Formula  Case  Theory  Remark  EA [eV]
GeS8Sn3  2D form, +1% uniaxial strain along a shortest lattice vector  DFT-PBEsol  -  5.5
STeW  2D form  DFT-r2SCAN  doubtful  3.0
In2Ga2Se3Te  sheet  DFT-PBE  doubtful  4.0
BiS6Sb2Sc  2D form  WC  doubtful  5.1
HfSSe  sheet  DFT-HSE06  doubtful  4.7
Hf2S6Ti  2D form  DFT-PBEsol  -  5.6
Sc2SeTe2  2D form, +3% uniaxial strain in its plane, at right angles to a shortest lattice vector  DFT-PBEsol  -  4.7
BN  2D form, +2.4% uniaxial strain along a shortest lattice vector, other dimensions held  DFT (LDA)  -  1.6
InGaSe2  sheet  PBEsol+D3  doubtful  4.3
Br2Cd  2D form  DFT-r2SCAN  -  3.7
CdI2  2D form, +0.75% biaxial strain in its plane  DFT-PBEsol  -  3.9
CrAlBr6  sheet  DFT-PBEsol  -  4.6
SnGeSSe  sheet  DFT (LDA)  doubtful  4.0
HfSe2  sheet, +0.5% biaxial strain in its plane  BLYP  -  5.2
HfS2Se2Ti  2D form, +2.4% uniaxial strain along a shortest lattice vector  DFT-PBE  -  5.4
MoS4W  2D form  DFT-PBEsol  -  4.1
BiSbTe3  sheet, +1.6% biaxial strain in its plane  HSE06@PBE  -  4.3
Cl2IIn2P  2D form  rev-vdW-DF2  -  5.3
AgBiP2Se6  2D form, -1.5% biaxial strain in its plane  HSE06@PBE  doubtful  3.9
BiSbSeTe2  2D form  TPSS  doubtful  4.5
AlI3  2D form, +3% biaxial strain in its plane  DFT-PBE  -  3.9
Mo2SSe3  sheet, +2% uniaxial strain in its plane, at right angles to a shortest lattice vector  DFT-PBE  doubtful  4.0
MoSSe  2D form, -1% biaxial strain in its plane  DFT-PBEsol  -  3.9
AgCrP2Se6  sheet, +2.4% uniaxial strain in its plane, at right angles to a shortest lattice vector  DFT-PBEsol  -  4.5